trigonal TaMoS3Se (P3m1), As_Se defect (next to 3 Ta), on 1 of 6 sublattice sites by PBEsol+DMFT => maximum dynamically screened moment of a d shell in the paramagnetic state 0.071 μB, maximum short-time (τ = 0) d-shell moment 1.747 μB
tetragonal ScV2Ga4 (I4/mmm) by PBEsol+DMFT => maximum dynamically screened moment of a d shell in the paramagnetic state 0.272 μB, maximum short-time (τ = 0) d-shell moment 1.919 μB
orthorhombic W2Mo (Cmcm), (001) slab, film thickness 11.1 Å by PBEsol+DMFT => maximum dynamically screened moment of a d shell in the paramagnetic state 0.113 μB, maximum short-time (τ = 0) d-shell moment 1.771 μB, quasiparticle mass enhancement 1/Z 1.037
Mo2GaC MAX phase (P63/mmc) by PBEsol+DMFT => maximum dynamically screened moment of a d shell in the paramagnetic state 0.096 μB, maximum short-time (τ = 0) d-shell moment 1.748 μB, quasiparticle mass enhancement 1/Z 1.098